DFT results

According to rev-vdW-DF2, Rh(100) with H at the transition state for inward diffusion (H at 1.7 at./nm², between its strongest binding sites on the surface and within 2.15 Å below it) has a wavenumber ν̃ of the lower of two localised H modes across the path in a static lattice of 1222 cm^-1 and a higher of the two H vibrational frequencies perpendicular to the path (host atoms fixed) of 1631 cm^-1.